Simulation summary

polar orthorhombic (Pca21) HfO2 with Mg on 3.12% of the cation sites and compensating vacancies on 1.56% of the O sites, (111) film at -2% biaxial strain, one quasi-random Hf31MgO63 cell | r2SCAN+rVV10 | Bader charge of Mg (average): 1.76 e | Bader charge of Hf (average): 2.72 e | Bader charge of O (average): -1.37 e
P21/c Hf0.5Zr0.5O2 with 3.12% of the cations replaced by Mg, charge-balanced by O vacancies at 1.56% site concentration, on a (001) polar-phase template at +3% epitaxial strain, in its own energetically favored orientation, one Zr16Hf15MgO63 quasirandom configuration | r2SCAN+rVV10 | Bader charge of Mg (average): 1.77 e | Bader charge of Hf (average): 2.72 e | Bader charge of Zr (average): 2.68 e | Bader charge of O (average): -1.36 e
P21/c ZrO2 with 3.12% of the cations replaced by Mg, charge-balanced by O vacancies at 1.56% site concentration, on a (001) polar-phase template at -3% epitaxial strain, in its own energetically favored orientation, one Zr31MgO63 quasirandom configuration | r2SCAN+rVV10 | Bader charge of Mg (average): 1.76 e | Bader charge of Zr (average): 2.67 e | Bader charge of O (average): -1.34 e
Hf0.5Zr0.5O2 in the tetragonal P42/nmc structure with Mg replacing 6.25% of the cations, charge-balanced by vacancies on 3.12% of the O sites, on a (001) polar-phase template at -2% epitaxial strain, in its own energetically favored orientation, one Hf15Zr15Mg2O62 quasirandom configuration | r2SCAN+rVV10 (remark: the tetragonal cell is distorted, and is tetragonal only on average) | Bader charge of Mg (average): 1.77 e | Bader charge of Hf (average): 2.72 e | Bader charge of Zr (average): 2.69 e | Bader charge of O (average): -1.37 e
Hf0.5Zr0.5O2 (Pbcn, SG 60) with magnesium at 3.12% of cation sites, charge neutrality being kept by oxygen vacancies at 1.56% of oxygen sites, fully relaxed, single Zr16Hf15MgO63 SQS | r2SCAN+rVV10 | Bader charge of Mg (average): 1.76 e | Bader charge of Hf (average): 2.73 e | Bader charge of Zr (average): 2.70 e | Bader charge of O (average): -1.36 e